compound; space group; system; functional; remark; result; measured
Cr2I5Br; -; free-standing 2D crystal; r2SCAN; doubtful; electron affinity 4.36 eV; -
magnesium zinc oxide (Mg2ZnO3); P-3m1; neutral zinc vacancy (V_Zn), pure-element reservoirs, 24-atom supercell; SevenNet-0 (machine-learned potential); -; energy of formation 4.92 eV; -
tin zinc selenide (SnZnSe2); R3m; -; HSE06@PBE; -; calculated lowest direct bandgap 0.701 eV; -
InGa2SbAs2; P3m1; neutral hydrogen interstitial (H_i), pure-element reservoirs, 24-atom supercell; MACE-MPA-0 (machine-learned potential); -; energy of formation 0.90 eV; -
strontium hafnium tin oxide (Sr2HfSnO6); Pmna; -; PBEsol; -; volume per atom 13.4 A^3/atom; -
CsRbSnBr4Cl2; I-4m2; -; PBE; -; "mass per unit volume 3.678 g/cm³; nearest-neighbor distance averaged over all atoms 2.865 Å; a-axis length 7.746 Å; lattice parameter c 10.95 Å; mean Br NN distance 2.645 Å; mean Cl NN distance 2.488 Å"; -
tetragonal tungsten disilicide; I4/mmm; (110) face, thickness t = 6.8 Å; AM05; -; work function 4.30 eV; WSi2 (I4/mmm): work function = 4.7 eV (approximate mid-value of reported values)
Sn2SSe; P21/m; free-standing 2D crystal, 1 layer thick; PBE0@PBE; -; calculated energy gap 2.02 eV; -
wurtzite silver(I) bromide; -; (11-20) face, thickness t = 13.1 Å; PBE0+D3(BJ); -; electron affinity 3.94 eV; AgBr (Fm-3m): electron affinity = 3.5 eV (approximate value)
Hf4Se3Te5; P3m1; phosphorus on the selenium site (P_Se) (site 3 of 3), P doping level: 11.1%; PBE+D3(BJ); -; "a-axis length 3.806 Å; lattice parameter c 25.52 Å; average distance from the dopant site to its 3 nearest neighbors 2.522 Å; relative change in mean atomic volume -1.256 %"; -
intermetallic Fe2RhCo; P4/mmm; -; PBEsol; -; ΔE_f 0.00 eV per atom; -
orthorhombic palladium monogermanide; -; (001) face, thickness t = 6.3 Å; r2SCAN; -; near-Fermi-level density of states (DOS, window half-width ≈ 0.2 eV) 0.493 states/eV per atom; -
AgBiAsI; R3m; (11-20) surface, 12.5 Å film; r2SCAN; doubtful: the cells may differ in a second way, such as a distortion that only some of them made, so their differences needn't come from the stated change; ionization energy 4.98 eV; -
MoSeTe; P63mc; free-standing 2D crystal, 1 layer thick; MS2; doubtful; ionization energy 5.66 eV; -
titanium sulfide (Ti3S4); P63/m; (0001) face, thickness t = 6.7 Å; PBEsol; -; work function 4.73 eV; -
In; Fm-3m; (001) surface, 14.4 Å film; r2SCAN; -; work function 4.04 eV; In (tetragonal, I4/mmm): work function = 4.12 eV